Computed values

Compound & System & Functional & Remark & ¹¹⁵In quadrupole coupling C_Q (eQV_zz/h) [MHz] \\
\hline
low-density a-InGaZnO₄ (ρ = 4.75 g/cm³) & In atom (bonded to 5 O at 2.01 to 2.42 Å), defect-free, quenched sample 5 & LAK on r²SCAN geometries & such values missed their lab check, which had only other elements; a learned potential made the glass & 283 \\